Crystal  Symmetry  Case  Functional  Remark  Result
CaBi<sub>2</sub>SnO<sub>6</sub> (calcium bismuth tin oxide)  R-3  -1.5% (0001) biaxial strain  GGA-PBE  -  strain energy 4.552 meV atom⁻¹; mean in-plane normal stress in the tension-positive convention -3.042 GPa
rutile (titanium dioxide)  -  +2.4% [001] uniaxial strain, lateral dimensions fixed  GFN1-xTB (tight binding)  -  strain energy 4.902 meV atom⁻¹; uniaxial tensile stress (negative in compression) 6.782 GPa
LaRu3Si2  P6/mmm  +3% uniaxial strain along [0001], other dimensions held  MACE-MPA-0 (machine-learned potential)  -  strain energy 9.847 meV atom⁻¹; uniaxial tensile stress (negative in compression) 5.934 GPa
WS<sub>2</sub> (tungsten disulfide)  -  two-dimensional (2D) nanosheet, uniaxial strain of +1.5% in the sheet plane, transverse to the shortest primitive vector  MACE-MPA-0 (machine-learned potential)  -  strain energy 1.547 meV atom⁻¹; uniaxial stress (tension positive) 1.049 N/m
SiGe  Pmma  -2% biaxial strain in the (100) plane  Tersoff (force field)  -  strain energy 10.32 meV atom⁻¹; mean in-plane normal stress in the tension-positive convention -3.994 GPa
cristobalite-like germanium diselenide  I-42d  -1.6% [100] uniaxial strain  LDA  doubtful: it includes the strain energy of another functional's geometry  strain energy -2.134 meV atom⁻¹
NbRu2IrO8  Cmm2  -1% uniaxial strain along [001]  SevenNet-l3i5 (machine-learned potential)  -  strain energy 0.502 meV atom⁻¹; uniaxial tensile stress (negative in compression) -1.387 GPa
SiGe<sub>7</sub>  Pmm2  shear strain of +1.5% between the [100] and [010] directions  Tersoff (force field)  -  strain energy 0.717 meV atom⁻¹; shearing stress 0.685 GPa
Co<sub>4</sub>GeSi<sub>3</sub>  R3  +2% [11-20] uniaxial strain, lateral dimensions fixed  SevenNet-0 (machine-learned potential)  -  strain energy 4.008 meV atom⁻¹; uniaxial tensile stress (negative in compression) 5.542 GPa
Sc3Ta3Al2N2  Amm2  +3% uniaxial strain along [100], other dimensions held  MACE-MPA-0 (machine-learned potential)  -  strain energy 8.171 meV atom⁻¹; uniaxial tensile stress (negative in compression) 5.372 GPa
CdZnTe2  Pmn21  +2% biaxial strain in the (001) plane, other dimensions held  MACE-MPA-0 (machine-learned potential)  -  strain energy 7.597 meV atom⁻¹; mean in-plane normal stress in the tension-positive convention 1.750 GPa
TaNbAsP  Pc  +1.6% (010) biaxial strain  MACE-MPA-0 (machine-learned potential)  -  strain energy 10.31 meV atom⁻¹; mean in-plane normal stress in the tension-positive convention 5.956 GPa